First-principles data

* LiSrTiH6 (F-43m, #216), under uniaxial strain of -3% in the [111] direction: HSE06 net moment 0.11 μB per atom